tetragonal AlZn2Mo (space group P4/mmm, #123), shear strain of +4.5% between the [100] and [001] directions / HISS / density of states within about 0.2 eV of the Fermi level 0.332 states/eV per atom / mean Fermi velocity 5.997 10⁵ m/s / energy relative to the unstrained cell 11.16 meV/atom / shear stress 5.581 GPa
orthorhombic CuCo3Pr2B4 (space group C222, #21) / PBEsol+SOC / density of states within about 0.4 eV of the Fermi level 1.507 states/eV per atom / largest spin moment on one atom 1.800 μB / largest orbital moment on one atom, in size 1.573 μB
trigonal Ga3AsSb2 (space group P3m1, #156) / LDA / density of states within about 0.2 eV of the Fermi level 0.036 states/eV per atom
hexagonal RuSi2Al6 (space group P-62m, #189) / HSE06 / theoretical band gap 0.00 eV
tetragonal SnLuLa2N (space group P4/mmm, #123) / PET-OMAD-S (machine-learned potential) / lowest optical phonon at the zone centre (negative if imaginary) 17.86 cm⁻¹
trigonal AlInLaGe2 (space group P3m1, #156) / r2SCAN / volume 24.4 Å³ per atom
rhombohedral Bi2PbO4 (space group R-3m, #166) / rVV10 / hole mass (harmonic mean over directions) 1.342 m_e / shear modulus (Hill average) 15.08 GPa / Young's modulus (Hill average) 42.09 GPa / elastic constant C11 116.7 GPa / elastic constant C12 98.41 GPa
cubic WYBaNaO6 (space group F-43m, #216) / PBEsol (remark: without LO-TO splitting) / highest zone-center phonon 876 cm⁻¹
CaNiC2 (space group Amm2) / HSE06 (remark: doubtful) / theoretical band gap 0.33 eV
orthorhombic Cu2SiSe3 (space group Imm2, #44), at 0.5 GPa / HSE06 / volume 20.9 Å³ per atom
tetragonal Ru3Ta2Sc (space group P4/mmm, #123) / PET-OMAD-S (machine-learned potential) / elastic constant C44 90.05 GPa / Poisson's ratio (Hill average) 0.319 / longitudinal speed of sound in a polycrystal 5.015 km/s / transverse speed of sound in a polycrystal 2.586 km/s / elastic Debye temperature 344.7 K
rhombohedral ScYAs2 (space group R-3m, #166) / HSE06 / theoretical band gap 0.00 eV